DFT results

1. LaHfTaO₆ (P4₂nm): TM (remark: doubtful: it includes the strain energy of another functional's geometry) E_form -3.28 eV/atom
2. Ag₂Cu₂Sn (I4mm): r2SCAN-L density of states within about 0.2 eV of the Fermi energy 0.300 states/eV per atom
3. chalcopyrite AgAlSe2 (I-42d), +2% uniaxial strain along [001], other dimensions held: DFT-HSE06 calculated minimum direct band gap 2.267 eV, E(ε) − E(0) 1.974 meV per atom, applied uniaxial stress (σ > 0 for tension) 1.343 GPa [experiment: unstrained AgAlSe2 (chalcopyrite, I-42d): band gap = 2.55 eV]
4. Mg2AsP3 (C2): DFT-HSE06 mean interatomic distance between phosphorus and its 2 nearest neighbouring atoms 2.251 Å